Computed values

crystal & space group & case & theory & remark & calculated bandgap energy [eV] & observed \\
\hline
CaMgTl2BrCl5 & P1 & at 1 GPa & DD-r2SCANH & - & 5.69 & - \\
Hg4SiGe3Te4 & P3m1 & -1.5% biaxial strain in the (0001) plane & r2SCAN & - & 0.00 & - \\
ScSnTe & P4/nmm & at 4 GPa & PBEsol & - & 0.00 & - \\
LaNiO4 & P-1 & +2% uniaxial strain along [001] & HISS & doubtful & 3.21 & - \\
InSiS3 & P-31m & - & LDA & - & 1.05 & - \\
TaNbCuAl3 & R3m & -2% uniaxial strain along [1-100] & LDA & - & 0.00 & - \\
InAl3Sb4 & Pmm2 & +1.6% uniaxial strain along [100], other dimensions held & PBEsol & - & 0.78 & - \\
Cd3S2Se & P31m & - & TASK & - & 2.42 & - \\
Sn5PbTe6 & P-31m & - & HSE03 & - & 0.00 & - \\
RbPtO6I & P312 & +0.8% biaxial strain in the (11-20) plane & MGGAC & - & 2.99 & - \\
8H-ZnS & P63mc & at 3 GPa & r2SCAN & - & 2.89 & ZnS (8H, P63mc) at ambient pressure: band gap 3.83 eV \\
PdGeS4 & P2/m & - & vdW-DF-C09 & - & 0.00 & - \\